DFT results

PBEsol ΔSCF on r2SCAN+rVV10 geometries predicts that a surface Zr atom (bonded to 6 O, and to O of the adsorbate; 1.5 Å below the adsorbate-free surface's top heavy atom; one of 2 alike) beside reacted 2,2,6,6-tetramethyl-3,5-heptanedione (enol) (split into C11H19O2 (on Zr) and H (on O)) on hydroxyl-covered monoclinic ZrO2(-111) with a bridging OH density of 4.5 × 10¹⁴ cm⁻² (adsorbed at a surface density of 0.56 × 10¹⁴ per cm²) (remark: its lab check passed, but had no case like this; other products may be lower; less sure for a transition metal in a compound) has a Zr 3d5/2 chemical shift referenced to the substrate's own Zr 3d5/2 line of 0.02 eV.